DFT results

Tc2Zr13 [I4/m, tetragonal]
functional: r2SCAN
density: 7.02 g cm⁻³
E_hull (compound itself excluded from the hull): 47 meV per atom
E_coh: 5.85 eV per atom
DOS at E_F: 1.19 per eV per atom

Ga2N2OZn [P3m1, trigonal]
functional: r²SCAN+rVV10
density: 6.02 g cm⁻³
E_hull (compound itself excluded from the hull): 14 meV per atom
E_coh: 4.39 eV per atom